Computed values

[r²SCAN] silver cadmium oxide Ag2CdO4 [I4_1/amd]: main component Vzz of the EFG tensor at Ag = -11.9 ×10²¹ V/m², asymmetry parameter of the electric field gradient at Ag = 0.36, main component Vzz of the EFG tensor at Cd = -6.66 ×10²¹ V/m², asymmetry parameter of the electric field gradient at Cd = 0.00, main component Vzz of the EFG tensor at O = -11.0 ×10²¹ V/m², asymmetry parameter of the electric field gradient at O = 0.01
[r²SCAN] Mg5Cu4 intermetallic [C2/m]: real permittivity ε′ at 633 nm = -15, imaginary part of the dielectric function at 633 nm = 22
[r²SCAN] SrZnIn6 intermetallic [P4/mmm]: absorption cross section per unit volume of a small sphere in water from 400 to 700 nm = 11 μm²/μm³, absorption cross section per unit volume of a small sphere in water from 700 to 1350 nm = 3.6 μm²/μm³
[r²SCAN+U] GeLi4NiO6 [C2]: electron band mass = 3.50 m0
[r²SCAN] Ca2Zn5Al intermetallic [Cmcm]: reflectivity at 450 nm = 56 %, reflectivity at 550 nm = 67 %, reflectivity at 633 nm = 69 %, reflectivity at 650 nm = 70 %
[r²SCAN] RhGa2Sn [Cmcm]: ⟨V_Bader⟩(Rh) = 19.0 Å³, ⟨V_Bader⟩(Ga) = 15.8 Å³, ⟨V_Bader⟩(Sn) = 19.6 Å³
[r²SCAN+rVV10] F2O6PdS2 [P-3]: mean local plus induced spin moment per Pd atom = 2 μ_B
[HSE06] magnesium gallium aluminum fluoride MgGaAlF6 [P312]: calculated band gap = 5.87 eV
[r²SCAN+U] potassium tungsten fluoride KWF5 [C2/c]: magnetization M = 0.00 Bohr magnetons per atom
[r²SCAN+rVV10] (C4H4N2)(C6H2O4Cl2) [P-1]: electron band mass = 7.20 m0
[HSE06] thorium lead carbide Th3PbC2 [P6_3/mmc]: calculated band gap = 0.00 eV
[r²SCAN] potassium cadmium plutonium oxide K3Cd2PuO6 [C2/m]: magnitude of ms(Pu) with SOC = 2.60 μ_B
[r²SCAN] Ag2In2GeS6 [Cc]: main component Vzz of the EFG tensor at Ge = 1.12 ×10²¹ V/m², asymmetry parameter of the electric field gradient at Ge = 0.69, absolute value of eQV_zz/h at the germanium nucleus = 5.31 MHz, highest NQR transition frequency for Ge = 0.851 MHz
[r²SCAN] Hf5MnCo4 intermetallic [P4/mmm]: stiffness coefficient c11 = 288 GPa, stiffness coefficient c12 = 89.8 GPa, stiffness coefficient c13 = 93.9 GPa, stiffness coefficient c33 = 269 GPa, stiffness coefficient c44 = 72.8 GPa, stiffness coefficient c66 = 75.6 GPa
[r²SCAN] Al3Ir2NiSc2Ti [Amm2]: imaginary part of the dielectric constant due to interband transitions at 0.5 eV = 66, imaginary part of the dielectric constant due to interband transitions at 0.75 eV = 51, imaginary part of the dielectric constant due to interband transitions at 1 eV = 33, imaginary part of the dielectric constant due to interband transitions at 1.25 eV = 29, imaginary part of the dielectric constant due to interband transitions at 1.5 eV = 30, imaginary part of the dielectric constant due to interband transitions at 2 eV = 20
[r²SCAN shifted to the HSE06 gap] Ag2HfS3 [C2/m]: calculated absorption edge offset above Eg = 0.21 eV, direct absorption onset at α = 10 μm⁻¹ = 2.66 eV, optical absorption coefficient for vertical transitions at a wavelength of 589 nm = 0.041 per μm, ideal solar cell efficiency for a 0.5 μm thick absorber with direct absorption only = 15.9 %
[r²SCAN+rVV10] Ba4Sb2F [I4/mmm]: absorption cross section per unit volume of a small sphere in water from 400 to 700 nm = 11 μm²/μm³, absorption cross section per unit volume of a small sphere in water from 700 to 1350 nm = 7.0 μm²/μm³
[r²SCAN] manganese germanide Mn5Ge [Cmmm]: Ge atomic magnetic moment μ(Ge) = -0.05 μ_B
[r²SCAN+U+rVV10] rubidium barium manganese iodide Rb2BaMnI6 [R-3]: volume per atom = 45.2 Å³ per atom
[r²SCAN+rVV10] C12H6N4O2S [P-1]: distance between the nearest carbon and hydrogen atoms = 1.08 angstrom, distance between the nearest carbon and nitrogen atoms = 1.29 angstrom, C–C nearest-neighbor distance = 1.38 angstrom, distance between the nearest oxygen and sulfur atoms = 1.43 angstrom
[r²SCAN] rhodium tin silicide Rh2SnSi [P2_1/c], 119Sn nuclear gamma resonance (NGR) spectrum: Sn isomer shift δ (vs. CaSnO3 or SnO2) = 1.74 mm/s, quadrupole splitting ΔEQ of Sn = 0.95 mm/s, main component Vzz of the EFG tensor at Sn = -10.1 ×10²¹ V/m², asymmetry parameter of the electric field gradient at Sn = 0.91
[r²SCAN+rVV10] Li2MgCdBi2 intermetallic [P-4m2]: hole effective mass in the ab plane = 0.30 m0, effective mass of holes in the c direction = 0.34 m0
[r²SCAN+U] MoO7P2 [C2]: ⟨V_Bader⟩(Mo) = 10.6 Å³, ⟨V_Bader⟩(P) = 2.7 Å³, ⟨V_Bader⟩(O) = 14.8 Å³
[r²SCAN] BaZn2Si2O7 [Cmcm]: n(O 2p) per atom summed over filled states = 5.3, occupied O 2p band center relative to the valence band maximum = -2.67 eV